According to PBEsol, a rutile TiO2 supercell (16 formula units) with 1 C substituting for Ti (stress-free, space group Cm, the ideal rutile cell's axes a ≤ b) (remark: the same calculation in r2SCAN+rVV10 missed its lab check; the cell is polar, so this may be a frozen ferroelectric's response; undoped rutile TiO2 comes out much too soft) has a soft-mode frequency along the a axis of 60 cm^-1, a frequency of the b-polarised soft phonon of 60 cm^-1, a wavenumber of the soft transverse optical phonon polarised along c of 33 cm^-1, a Δε_soft/ε_ion along a of 0.64, a fractional soft-mode contribution to ε_ion along b of 0.12 and a soft-mode fraction of the ionic dielectric tensor component ε_ion,cc of 0.85.
At the r²SCAN on HSE06 geometries level, Ag on In's site in bixbyite In2O3 in Ia-3 (charge -1, spin 1/2, on the In site with 6 O at a mean 2.19 Å, about C2 symmetry, nucleus: In with 6 O at 2.13 to 2.25 Å, 3.43 Å from the atom with the most spin, mean of 2 alike) (remark: the isotropic part lacks core polarization) shows a Fermi contact hyperfine parameter a of ¹¹⁵In of -22.6 MHz and an axial hyperfine parameter b for indium-115 (with A∥ = a + 2b) of 0.32 MHz.
At the r²SCAN on HSE06 geometries level, the Zr–La complex (Zr_Al–La_Al) in α-Al2O3 (charge -1, spin 1, about C1 symmetry, nucleus: Al with 6 O at 1.83 to 2.03 Å, 3.53 Å from the atom with the most spin) (remark: the isotropic part lacks core polarization) shows a ²⁷Al Fermi contact coupling A_iso of 11.3 MHz and a ²⁷Al dipolar hyperfine coupling b (A∥ = a_iso + 2b) of 0.64 MHz.
At the PBEsol level, Mg-doped polar orthorhombic ZrO2 (Pca2₁) with Mg on 6.25% of cation sites and charge-compensating vacancies on 3.12% of O sites ((001) film at +2% biaxial strain, one quasi-random Zr30Mg2O62 cell, uniform polarization reversal through the tetragonal structure) (remark: the same calculation in r2SCAN+rVV10 missed its lab check; the tetragonal structure is distorted; real films switch at far lower fields) shows an intrinsic switching field from the maximum slope of the energy path, forward of 6.1 MV/cm and an Ec,int from the path's maximum slope, backward direction of 6.9 MV/cm.